Q: What does RPBE give for CH2 adsorbed on bare TiN(100) (coverage 0.86 per nm², intact) (remark: the same calculation in r2SCAN+rVV10 missed its lab check)?
A: The adsorption energy (negative if bound) is -2.68 eV.

Q: What does a collision-limit estimate on ωB97M(2)//PBE0-D3(BJ) with Lindemann falloff give for the gas-phase reaction CH3NHCCH → CH3NCCH + H (remark: not checked against measurements)?
A: The log10 of an upper bound on the rate constant in s⁻¹ (300 °C, in 100 Pa of N2) is -15.6.

Q: What does r2SCAN+rVV10 give for the reaction O-[C5H15N2Si]* + MoCl5 → O-MoCl4* + [C5H15N2Si]Cl at a full inhibitor layer of tris(dimethylamino)(methyl)silane (bound by SiMe(NMe2)3 + H* → SiC5H15N2* + C2H7N; 1.4 per nm²), less one molecule per cell, on OH-terminated amorphous SiO₂ (4.1 OH nm⁻²) (1.45 nm² supercell) (remark: one patch of a glass that a learned potential made; the slab has a lower form)?
A: The Bader charge of the reacting O atom at the transition state is -1.52 e, the Bader charge of the reacting Si atom at the transition state is 2.97 e, the Bader charge of the reacting Mo atom at the transition state is 2.12 e and the Bader charge of the reacting Cl atom at the transition state is -0.55 e.

Q: What does HSE06-D3(BJ)//r2SCAN+rVV10 give for the reaction H* + H* → H2(g) (recombinative desorption) at the two atoms of one dimer (Si-H and Si-H) on otherwise clean Si(001)-2×1, strained by −3.0% in its plane (2.22 nm² cell) (remark: r2SCAN+rVV10 missed its lab check on barriers)?
A: The activation barrier is 2.41 eV and the reverse barrier (from the adsorbed products) is 0.54 eV.

Q: What does r²SCAN give for substitutional Si on the Al site at the Σ7(321)[1̄11] symmetric tilt grain boundary in CsCl-type NiAl (with 1.09 solute atoms per square nanometre)?
A: The shortest Si-Ni distance is 2.29 Å, the shortest Si-Al distance is 2.64 Å, the Bader charge of the Si solute is -0.06 e and the expansion normal to the boundary, relative to the clean one is -0.01 Å.

Task: estimate the PBEsol ΔSCF on r2SCAN+rVV10 geometries result for a surface Zn atom (bonded to 3 O, and to O of the adsorbate; 1.0 Å below the adsorbate-free surface's top heavy atom) beside the adsorbed product of the step O-Mg(C5H5)* + H2O → O-Mg(OH)* + CpH (earlier: MgCp2 binds at O-H and loses Cp as CpH) on amorphous InGaZnO₄ with a surface OH density of 6.9 nm⁻² (adsorbed at an areal density of 0.86/nm²) (remark: its lab check passed, but had no case like this; one small patch, and a learned potential made the glass; the surface is metastable, as it has a lower form; its calibration, in a metal, may not carry over; the product may have lower forms).
Answer: core-level Zn 2p3/2 binding energy (from the vacuum level of the adsorbate-free surface, calibrated to one measured line) 1025.68 eV

Q: What does ωB97M-V//ωB97X-D3(BJ) give for gaseous AlMe(dmae) (name: (2-dimethylaminoethoxo)(methyl)aluminium)?
A: The Al 3p share of the extra electron's orbital in the relaxed anion is 41 %, the Al 3s share of the extra electron's orbital in the relaxed anion is 33 %, the C 2p share of the extra electron's orbital in the relaxed anion is 9 %, the share of the extra electron's orbital in the relaxed anion that lies outside the free atoms' occupied shells is 7 % and the root-mean-square radius of the extra electron's orbital in the relaxed anion is 2.3 Å.

Q: What does scalar-relativistic PBE0 give for the Ti + W system (two neutral atoms in free space) (lowest state found, referenced to the free atoms) (remark: not checked against measurements)?
A: The interaction energy (0.3 Å apart) is 9124.0 eV, the interaction energy (0.35 Å apart) is 6084.3 eV, the interaction energy (0.4 Å apart) is 4153.1 eV, the interaction energy (0.45 Å apart) is 2895.5 eV, the interaction energy (0.5 Å apart) is 2070.7 eV and the interaction energy (0.6 Å apart) is 1128.6 eV.

Task: estimate the r2SCAN+rVV10 result for CpH adsorbed on hydroxylated α-Al2O3(0001), with 15.3 bridging OH per nm² (coverage 0.73 per nm², intact).
Answer: shortest nonbonded distance from adsorbate C to surface H 2.27 Å

Task: estimate the harmonic transition-state theory on optB88-vdW//rev-vdW-DF2 result for the reaction CH2C(O)CHC(CH2)O* + O* → CH2C(O)CHC(CH)O* + OH* on Ru(0001) (remark: the same calculation in rev-vdW-DF2 missed its lab check on barriers).
Answer: log10 of the forward rate constant in s⁻¹ (200 °C, per site at unit coverages) -6.8, log10 of the forward rate constant in s⁻¹ (300 °C, per site at unit coverages) -3.3, log10 of the forward rate constant in s⁻¹ (400 °C, per site at unit coverages) -0.8 and log10 of the backward rate constant in s⁻¹ (300 °C, per site at unit coverages) 6.6

Q: What does r2SCAN+rVV10 give for polar o-HfO₂ with 6.25% of the cations replaced by Be and 3.12% of the O sites left vacant as compensation (zero pressure, one Hf₃₀Be₂O₆₂ SQS)?
A: The mean Born effective charge of Be is 2.02 e, the mean Born effective charge of Hf is 5.14 e and the mean Born effective charge of O is -2.55 e.

Q: What does r2SCAN+rVV10 with HSE06 band edges give for interstitial Mg in 2H-MoS2 in P63/mmc (in the growth that favours it most, with chemical potentials relative to the elements of -1.94 eV for Mg) (remark: a lower state may be missing; not checked against measurements)?
A: The formation energy with Fermi level at valence band top (charge +2) is 0.18 eV, the formation energy with Fermi level at valence band top (charge +1) is 1.35 eV, the formation energy with Fermi level at valence band top (charge 0) is 2.74 eV and the formation energy with Fermi level in mid gap is 1.66 eV.

Q: What does HSE06 on r2SCAN geometries give for a Zn atom (bonded to 5 O; 3.75 Å from the defect) at interstitial H (charge -1; as H on metal; nearest metals In at 1.8 Å, Zn at 2.3 Å, In at 2.8 Å, Zn at 3.0 Å and Zn at 3.1 Å) in amorphous InGaZnO_x (In/Ga/Zn molar ratio 4/2/3) (remark: such values missed their lab check; a learned potential made the glass; usually not the lowest form at this charge)?
A: The quadrupole coupling C_Q of ⁶⁷Zn is -9.9 MHz.

Task: estimate the rev-vdW-DF2 on r2SCAN+rVV10 geometries result for the reaction Si-N + H2O → Si-OH + H-N of one molecule with one Si-N bond in amorphous SiCN:H with a hydrogen content of 21 at.% (simulation cell Si₄₆N₃₂C₂₆H₂₈) (single typical site: bond length 1.79 Å, Si under attack with 4 N neighbors, departing N with 3 Si neighbors and angles to the bond of 115° and 124°) (remark: not checked against measurements; the glass is a bond-switching model; other bonds change too; this glass's gap and easiest reactions may be those of defects).
Answer: energy of the molecule beside the bond before it reacts (relative to the free gas and the empty glass) 0.46 eV

Task: estimate the TASK on r2SCAN geometries result for diamond (Fd-3m) with B on 1.56% of the C sites (2.8×10²¹ cm⁻³) (periodic array of neutral dopants, at the undoped r2SCAN lattice, no spin-orbit coupling) (remark: not checked against measurements).
Answer: Fermi level below the valence band edge 0.566 eV and Fermi level below the conduction band edge 4.749 eV

Task: estimate the rev-vdW-DF2 result for the F-transfer step from adsorbed AlF₃ to the Rh(211) surface, AlF₃* → AlF₂* + F* (remark: this method missed its lab check).
Answer: activation barrier from the adsorbed reactant 0.73 eV and energy of the transition state relative to the gas-phase reactant -0.98 eV